Simulation summary

## methyl-terminated OSG (SiCOH) with Me/Si ≈ 0.67 (Si27C18O45H54 cell), reaction Si-CH3 + HCl → Si-Cl + CH4 of one molecule with one Si-CH3 bond, for one representative 1.84 Å Si–C bond, attacked Si coordinated by 3 O and 1 C, leaving C by 3 H and 1 Si, at 111°, 111° and 111° to the breaking bond
r2SCAN+rVV10 results
remark: the glass is a bond-switching model
ZPE correction to the energy of the reactant complex (relative to the isolated molecule and pristine glass): 0.07 eV
zero-point correction to ETS, with the free gas and the empty glass as reference: 0.04 eV
ZPE-corrected minus uncorrected reaction energy (relative to the free gas and the empty glass, by-product released to the gas phase): 0.08 eV

## hexafluoroacetylacetone (enol) adsorbed on fluorinated β-Ga2O3(010), with 2.9 terminal F and 8.7 bridging F per nm², associative (non-dissociative) adsorption at 0.73 nm⁻²
r2SCAN+rVV10 results
remark: the surface is metastable, as it has a lower form
shortest O-Ga bond length between adsorbate and surface: 1.99 Å
O-H(ads)···F hydrogen bond length (shortest, H···F): 1.94 Å
largest adsorption-induced change in O-H bond length: -0.023 Å
largest adsorption-induced change in C-O bond length: 0.022 Å
largest C-C bond length change, adsorbed minus free molecule: -0.018 Å

## amorphous phase of In-Ga-Zn-O with 2:1:3 cation stoichiometry, O atom (bonded to 3 In and 1 Zn; 3.59 Å from the defect) at interstitial H (charge -1; as H on metal; nearest metals Ga at 1.6 Å, Ga at 2.0 Å, Zn at 2.6 Å, Zn at 3.1 Å and In at 3.3 Å)
r²SCAN results
remark: such values missed their lab check; a learned potential made the glass; usually not the lowest form at this charge
oxygen-17 quadrupolar coupling C_Q: 4.14 MHz
electric-field-gradient (EFG) asymmetry η: 0.69

## Ga-Zn-O in the amorphous phase (Ga:Zn at. ratio 5:1), Ga atom (bonded to 5 O; 3.81 Å from the defect) at interstitial H (charge +1; as a hydroxyl; nearest metals Ga at 2.5 Å, Ga at 2.5 Å, Zn at 2.5 Å, Zn at 2.5 Å and Ga at 2.6 Å)
LAK on r2SCAN geometries results
remark: such values missed their lab check; a learned potential made the glass; includes a lasting rearrangement of the glass; the sign means little, as η is near 1
⁷¹Ga quadrupole coupling C_Q (eQV_zz/h): -9.3 MHz